Simulation summary

Ga5Al3Se7S in P3m1 by rev-vdW-DF2 → hole mass (harmonic mean over directions) 0.343 m_e
NaSnAs in P6_3mc by r²SCAN → hole mass (harmonic mean over directions) 0.349 m_e
MgCN2 in R-3m, -1.5% biaxial strain in the (11-20) plane by r²SCAN → hole mass (harmonic mean over directions) 1.159 m_e, energy relative to the unstrained cell 4.721 meV/atom, mean in-plane stress, positive in tension -4.716 GPa
C10H10I2CdN6O2 in P-1 by rVV10 → hole mass (harmonic mean over directions) 0.827 m_e, shear modulus (Hill average) 5.26 GPa, Young's modulus (Hill average) 14.17 GPa, Poisson's ratio (Hill average) 0.346
C2H10BN in P2_1/c, at 3 GPa by rVV10 (remark: doubtful: two programs disagree under rVV10) → hole mass (harmonic mean over directions) 2.802 m_e
InAl5P2As4 in P3m1, at 2 GPa by r²SCAN → hole mass (harmonic mean over directions) 0.317 m_e
BiSbO4 in I41/amd, on the lattice of BiVO4 by PBEsol → hole mass (harmonic mean over directions) 0.683 m_e, elastic constant C11 294.1 GPa, elastic constant C12 98.99 GPa, elastic constant C13 145.4 GPa, elastic constant C33 336.1 GPa
MgMnSe2 in P-4m2, -1% (001) biaxial strain by LDA → hole mass (harmonic mean over directions) 0.328 m_e, largest spin moment on one atom 4.135 μB, magnetocrystalline anisotropy (positive for an easy axis) 0.028 meV/atom, magnetocrystalline anisotropy per volume (positive for an easy axis) 0.179 MJ/m³, orbital moment of the most magnetic element 0.017 μB
YScN2 in C2 by r²SCAN → hole mass (harmonic mean over directions) 0.373 m_e
YCO in C2/m by PBEsol → hole mass (harmonic mean over directions) 2.293 m_e
SnO in Pca2_1, uniaxial strain ∥ [100]: -1.5% by SCAN+rVV10 → hole mass (harmonic mean over directions) 0.849 m_e, median energy of the optical transitions 4.454 eV, energy relative to the unstrained cell 1.344 meV/atom, uniaxial stress, positive in tension -1.151 GPa
NbSeSH in R3m, uniaxial strain ∥ [11-20]: -4.5%, transverse dimensions constant by r2SCAN+D3(BJ) → hole mass (harmonic mean over directions) 0.723 m_e, energy relative to the unstrained cell 25.22 meV/atom, uniaxial stress, positive in tension -12.05 GPa